With r2SCAN, we obtain for a Ga atom (bonded to 6 O; 3.44 Å from the defect) at interstitial H (charge +1; as a hydroxyl; nearest metals In at 2.4 Å, Ga at 2.5 Å, Ga at 2.6 Å, Ga at 2.8 Å and Ga at 3.0 Å) in a-InGaZnO (In:Ga:Zn = 1:4:1) (remark: not checked against measurements; a learned potential made the glass; without the cell's charged background, about 0.2 eV higher per unit of positive charge; with the core hole its sign may differ) an initial-state Ga 1s binding-energy shift (relative to its element's mean in the defect-free film) of -0.46 eV and an initial-state Ga 1s binding-energy shift (relative to the same atom without the defect) of 0.12 eV.
With ωB97M-V/SMD//B3LYP-D4, we obtain for the aqueous cleavage of the Si-O bond of SiH(OH)2-OSiH3 (a cluster model of hydrogen silsesquioxane) by water (helped by H3PO4) (microsolvated by 3 extra waters, 1 mol/L etchant, associative route) (remark: this method missed its lab check) an electronic energy of the product complex relative to the separated reactants of -29.3 kJ/mol.
Calculations on tetragonal (P42/nmc) ZrO₂ doped with 6.25 at.% Si (cation basis) (in-plane cell vectors of the polar phase's (001) plane scaled by -2% biaxial strain, own orientation of lowest energy, one special quasi-random Zr₃₀Si₂O₆₄ cell) with r2SCAN (remark: not checked against measurements) yield a shortest edge of the pseudocubic cell of 4.958 Å, a middle edge of the pseudocubic cell of 5.119 Å and a longest edge of the pseudocubic cell of 5.222 Å.
Calculations on the gas-phase abstraction Al(CH3CH(CH3)O)(CH3)2 + OH → Al(CH3CH(CH3)O)(CH2)(CH3) + H2O with transition-state theory with Eckart tunneling on PBE0-D3(BJ)//ωB97X-D3(BJ) (remark: in ωB97M-V at 300 °C it's limited by collisions, so only an upper bound; overstated, as the saddle lies below the reactants; the pair may be trapped as a complex) yield a log10 of the rate constant in cm³ molecule⁻¹ s⁻¹ (100 °C, high-pressure limit) of -9.2, a log10 of the rate constant in cm³ molecule⁻¹ s⁻¹ (200 °C, high-pressure limit) of -9.2, a log10 of the rate constant in cm³ molecule⁻¹ s⁻¹ (300 °C, high-pressure limit) of -9.1 and a log10 of the rate constant in cm³ molecule⁻¹ s⁻¹ (400 °C, high-pressure limit) of -9.1.
Calculations on gaseous CFBrI (name: bromofluoroiodomethyl radical) with ωB97M-V without VV10//ωB97X-D3(BJ) (remark: not checked against measurements) yield a mean static electronic polarizability of 10.6 Å³.
With HSE06, we obtain for interstitial-type O defect near the boundary of non-crystalline Al₂O₃ on non-crystalline InGaZnO₄ (site in a-InGaZnO₄ at 1.5 Å from interface no. 1, bound to 1 O in the +2 state and to 1 Al plus 1 Ga in the -2 state) (remark: one site in one model) a net spin moment (charge state +2) of 2 μB, a length of the O atom's shortest bond, to O (charge state +2) of 1.198 Å, an intrinsic atomic orbital (IAO) charge of the O atom (charge state +2) of 0.18 e and a largest Hirshfeld spin of one atom, on O (charge state +2) of 1.05 μB.
Calculations on an ordered monolayer of the thiol C18H38S (R-SH → RS* + ½ H2, R = octadecyl) on unmodified silver (111) (Γ = 3.97 molecules nm⁻², 2/cell) with rev-vdW-DF2 (remark: not checked against measurements) yield a work function of the uncoated surface of 4.80 eV.
Calculations on interstitial C in beta-Si3N4 in P63/m (charge +4, Cs symmetry) with r2SCAN yield a mean distance from C to 3 N neighbours (for the defect's C) of 1.361 Å and a net spin moment of 0 μB.
With ωB97X-D3(BJ), we obtain for the activated complex of the gas-phase reaction in which SiHCl₃ silylates SiCl₄ to yield Si₂Cl₆ and HCl (on the singlet surface) a H-Cl distance (forming bond) of 1.64 Å and a H-Cl Mayer bond order (forming bond) of 0.32.
With RPBE ΔSCF on r²SCAN+rVV10 geometries, we obtain for a C atom (in C4H10AlO; bonded to H, O and 2 C) of reacted AlMe2(OiPr) (split into C4H10AlO (on Mo) and CH3 (on Mo)) on Mo(110) (clean surface) (adsorbed at a surface density of 0.89 × 10¹⁴ per cm²) (remark: not checked against measurements; other products may be lower) a core-level C 1s binding-energy shift (relative to C bonded to H, O and 2 C in gaseous AlMe2(OiPr), after adding the adsorbate-free surface's work function) of -0.70 eV.
With HSE06 at r²SCAN's lattice, we obtain for a nearest-neighbor Fᵢ–Si_C pair in 4H-SiC (4H polytype, charge +1, Cs symmetry, local vibrational mode: the highest of 2, in a phonon gap) (remark: its lab check passed, but had no case like this) a harmonic wavenumber of 706 cm-1.
With ωB97X-D3(BJ), we obtain for the gas-phase reaction Si(CH3)2(N(CH3)2)2 + Si(OH)(CH3)(OSiH3)2 → Si(CH3)(OSiH3)2(OSi(CH3)2(N(CH3)2)) + HN(CH3)2 (second reactant: a molecular model of a silanol beside a methyl; surface modeled: a low-k organosilicate) a Si-O distance (new bond in the first product) of 1.65 Å, a Si-O Mayer bond order (new bond in the first product) of 1.10, a Hirshfeld charge on the Si at the reaction site in the first product of 0.47 e, a H-N distance (new bond in the second product) of 1.01 Å and a H-N Mayer bond order (new bond in the second product) of 0.98.